Calculated properties

* Sr<sub>3</sub>La<sub>3</sub>ScSe<sub>8</sub> [R-3m]: r2SCAN+rVV10 width of hyperbolic range 0.00 eV, mean interband ε2 from 800 to 2500 nm 1.6
* Ca<sub>5</sub>Al<sub>4</sub> [C2/m]: r²SCAN width of hyperbolic range 0.00 eV, mean interband ε2 from 800 to 2500 nm 30
* Sr<sub>3</sub>In<sub>9</sub>Sn<sub>2</sub> [Immm]: r²SCAN width of hyperbolic range 0.00 eV, mean interband ε2 from 800 to 2500 nm 53
* Au<sub>2</sub>SnBi [R-3m]: r²SCAN width of hyperbolic range 0.00 eV, mean interband ε2 from 800 to 2500 nm 44
* Sr<sub>2</sub>Ag<sub>4</sub>SnGe<sub>3</sub> [P-4m2]: r²SCAN width of hyperbolic range 0.00 eV, mean interband ε2 from 800 to 2500 nm 30
* TbCo9Si4 [I4/mcm]: r²SCAN width of hyperbolic range 0.00 eV, mean interband ε2 from 800 to 2500 nm 47
* SrAg<sub>3</sub>Ge [P4/nmm]: r²SCAN width of hyperbolic range 0.00 eV, mean interband ε2 from 800 to 2500 nm 24
* Sc<sub>2</sub>GeN [R-3m]: r²SCAN width of hyperbolic range 0.00 eV, mean interband ε2 from 800 to 2500 nm 26
* Y<sub>2</sub>Cu<sub>3</sub>ZnGa<sub>4</sub> [P-4m2]: r²SCAN width of hyperbolic range 0.00 eV, mean interband ε2 from 800 to 2500 nm 27
* Ca<sub>12</sub>Rh<sub>5</sub> [I4/m]: r²SCAN width of hyperbolic range 0.00 eV, mean interband ε2 from 800 to 2500 nm 31
* Cu<sub>9</sub>ZnAl<sub>2</sub> [P4/mmm]: r²SCAN width of hyperbolic range 0.00 eV, mean interband ε2 from 800 to 2500 nm 13
* Mg<sub>2</sub>PtZn [I-4m2]: r²SCAN width of hyperbolic range 0.00 eV, mean interband ε2 from 800 to 2500 nm 18
* Cu8AgAl4 [Pmm2]: r²SCAN width of hyperbolic range 0.00 eV, mean interband ε2 from 800 to 2500 nm 50
* SrAuInGa<sub>2</sub> [Imm2]: r²SCAN width of hyperbolic range 0.00 eV, mean interband ε2 from 800 to 2500 nm 23
* Sr2RhIrIn4 [Amm2]: r²SCAN width of hyperbolic range 0.00 eV, mean interband ε2 from 800 to 2500 nm 28
* CaCu3Ga2 [P6/mmm]: r²SCAN width of hyperbolic range 0.00 eV, mean interband ε2 from 800 to 2500 nm 37
* Nb<sub>2</sub>RhAu<sub>2</sub> [Immm]: r²SCAN width of hyperbolic range 0.00 eV, mean interband ε2 from 800 to 2500 nm 44
* Ni<sub>2</sub>ZnIn<sub>2</sub> [Immm]: r²SCAN width of hyperbolic range 0.00 eV, mean interband ε2 from 800 to 2500 nm 17
* CaAg<sub>3</sub>In<sub>2</sub> [P6<sub>3</sub>/mmc]: r²SCAN width of hyperbolic range 0.00 eV, mean interband ε2 from 800 to 2500 nm 33
* La<sub>2</sub>RhZn<sub>7</sub> [P-4m2]: r²SCAN width of hyperbolic range 0.00 eV, mean interband ε2 from 800 to 2500 nm 46
* TlAg<sub>2</sub>TeBr<sub>8</sub> [P2/m]: r2SCAN+rVV10 width of hyperbolic range 0.36 eV, mean interband ε2 from 800 to 2500 nm 1.9
* Ca3PdSn5 [P-62m]: r²SCAN width of hyperbolic range 0.00 eV, mean interband ε2 from 800 to 2500 nm 28
* SrPdAgZn [R3m]: r²SCAN width of hyperbolic range 0.00 eV, mean interband ε2 from 800 to 2500 nm 31
* ZrW<sub>4</sub>Mo<sub>5</sub> [P4/mmm]: r²SCAN width of hyperbolic range 0.00 eV, mean interband ε2 from 800 to 2500 nm 52